{"formula": "Pt₂AuCu", "sg": "P4/mmm, tetragonal", "xc": "EAM (force field)", "lowest zone-centre optic mode frequency (negative when imaginary) [1/cm]": 95.59}
{"formula": "Ca₃Nb₂O₈", "sg": "R-3m, rhombohedral", "xc": "r2SCAN", "lowest zone-centre optic mode frequency (negative when imaginary) [1/cm]": -91.57}
{"formula": "Co₃V₂O₈", "sg": "P-1, triclinic", "xc": "HSE06", "lowest zone-centre optic mode frequency (negative when imaginary) [1/cm]": 72.16}
{"formula": "TiAg", "sg": "Pmma", "case": "+1.2% biaxial strain in the (010) plane", "xc": "PBEsol", "lowest zone-centre optic mode frequency (negative when imaginary) [1/cm]": 85.72}
{"formula": "MoPt2-type VPt₂", "case": "(001) in-plane biaxial strain of +1%", "xc": "PET-MAD-S 1.6 (machine-learned potential)", "lowest zone-centre optic mode frequency (negative when imaginary) [1/cm]": 95.95}
{"formula": "MgHg₃SeTe₂S", "sg": "Pm, monoclinic", "xc": "PBEsol", "lowest zone-centre optic mode frequency (negative when imaginary) [1/cm]": 16.25}
{"formula": "Hg₂Zn₅S₄Se₃", "sg": "R3m, rhombohedral", "xc": "r2SCAN", "lowest zone-centre optic mode frequency (negative when imaginary) [1/cm]": 17.54}
{"formula": "Al₃BN₂P₂", "sg": "P-4m2, tetragonal", "case": "(001) in-plane biaxial strain of +1.6%", "xc": "HISS", "lowest zone-centre optic mode frequency (negative when imaginary) [1/cm]": 197.8}